compound & case & theory & remark & result \\
\hline
gas-phase dissociative ionization e⁻ + ZrMeF3 → ZrMeF2⁺ + F + 2 e⁻ & - & B2GP-PLYP-D3(BJ)//ωB97X-D3(BJ) & not checked against measurements & 0 K thermochemical threshold energy 14.15 eV \\
pseudomorphic V/Ir(100) & - & PBEsol & the same calculation in r2SCAN+rVV10 missed its lab check on wetting & layer 1 addition energy per atom, relative to the equilibrium bulk metal (negative: wets) -0.43 eV; change in surface free energy from the first ML at 0 K, with the metal chemical potential set to the bulk metal -0.95 J m-2; energy per film atom to move the first monolayer from on top of the substrate to just below its top layer -1.00 eV \\
amorphous InGaZnO4 & Zn atom (bonded to 4 O; 2.63 Å from the defect) at interstitial H (charge -1; as a hydroxyl; nearest metals In at 2.6 Å, Zn at 2.6 Å, Ga at 2.7 Å, In at 2.7 Å and In at 2.7 Å) & LAK on r2SCAN geometries & such values missed their lab check; a learned potential made the glass; metals trap two of the electrons, and in HSE06 such forms are almost never as stable as charge +1 & ⁶⁷Zn quadrupolar coupling constant C_Q -10.3 MHz \\
the gas-phase oxidative addition RuCl2(CO)2 + HCl → RuHCl3(CO)2 & - & r2SCAN-D4//ωB97X-D3(BJ) & the same calculation in ωB97M-V missed its lab check on transition metals' reaction enthalpies & enthalpy of reaction at 298 K 52.9 kJ/mol \\
H interstitial near the Si3N4–Si(001) interface & Δz = 0.5 Å into Si from interface 1, 1 N bonded in the +1 state, 2 Si in the -1 state & HSE06 & one site in one model; the H stays a proton, with its electrons on the stack's own atoms; this method missed its lab check & spacing of the (q/q−1) and (q+1/q) charge transition levels, U_eff = ε(q/q−1) − ε(q+1/q), at q = 0 -0.92 eV \\
amorphous In-Ga-Zn-O (In:Ga:Zn = 2:1:3) & Zn atom (bonded to 4 O; 3.04 Å from the defect) at interstitial H (charge -1; as H on metal; nearest metals Zn at 1.7 Å, In at 2.0 Å, Zn at 3.0 Å, In at 3.0 Å and Zn at 3.5 Å) & r2SCAN & not checked against measurements; a learned potential made the glass; usually not the lowest form at this charge; without the cell's charged background, about 0.2 eV higher per unit of positive charge; with the core hole its sign may differ & Zn 1s binding energy shift in the initial-state approximation, relative to the Zn mean in the pristine film 0.21 eV; initial-state Zn 1s core-level binding energy shift relative to the same atom in the defect-free structure -0.10 eV \\
gas-to-solid reaction forming one TaSi2(s) from TaI5(g) and 13/4 SiH2Cl2(g), with 5/4 SiI4(g) and 13/2 HCl(g) as by-products & - & r2SCAN+rVV10//rev-vdW-DF2 & this method missed its lab check, putting depositions too far uphill & ZPE-uncorrected reaction energy (electronic energies only) 3.71 eV; Gibbs free energy of reaction at 200 °C and 1 bar partial pressure of each gas 1.67 eV; Gibbs free energy of reaction at 300 °C and 1 bar partial pressure of each gas 1.27 eV; Gibbs free energy of reaction at 400 °C and 1 bar partial pressure of each gas 0.87 eV \\
neutral loss of SH on electron ionization of gaseous Ta(SH)4 (products: Ta(SH)3⁺ + SH + 2 e⁻) & - & PBE0-D3(BJ)//ωB97X-D3(BJ) & not checked against measurements & 0 K thermochemical threshold energy 10.81 eV \\
coplanar O_Te–V_Te defect pair in 2D 2H-MoTe2 (free-standing monolayer) & - & HSE06 & not checked against measurements & binding energy E_b for neutral pair from neutral constituents (positive if bound) 0.05 eV \\
SiO2(101) (α-cristobalite, 4.9 single silanols/nm²) & band of the skeletal bend at N bonded to two C and Si (mixed with the skeletal bend at Si bonded to two C, N and O; one mode per cell) at the reacting site after the step O-H* + SiMe2(NMe2)2 → O-SiMe2(NMe2)* + HNMe2, cell covering 1.6 square nanometres & rev-vdW-DF2 & such values missed their lab check in r2SCAN+rVV10; the product may have lower forms; less sure, as it couples to atoms that were held & ν̃_harm 410 cm⁻¹ \\
WS2 (2H polytype, P63/mmc) containing 3.7×10²⁰ Ta atoms per cm³ on 2% of its W lattice sites & neutral dopants periodically arranged in the layered bulk, cell fixed to the undoped r2SCAN+rVV10 one, spin-orbit interaction omitted & TASK on r2SCAN+rVV10 geometries & the same calculation in HSE06 missed its lab check & calculated carrier-induced bandgap shift at matched hole density (undoped host, uniform neutralising background) 0.003 eV; m*_opt (undoped host + jellium, same hole concentration) 0.686 m₀; unscreened plasma energy E_p of the host crystal with the same hole density compensated by jellium instead of dopant ions 0.859 eV \\
amorphous In-Ga-Zn-O (In:Ga:Zn = 2:2:1) & Ga atom (neighbours O at 1.83, 1.86, 1.91, 1.94 and 2.19 Å; nearest metal Ga at 2.86 Å), defect-free, melt-quenched sample 4 & LAK ΔSCF on r2SCAN geometries & not checked against measurements; a learned potential made the glass & Ga 2p chemical shift in binding energy, referenced to the average of all Ga sites in the defect-free film -0.18 eV \\